Calculated properties

HgZnSSe (R3m), +2% biaxial strain in the (0001) plane / DFT-PBEsol / out-of-plane strain normal to (0001): -1.534 %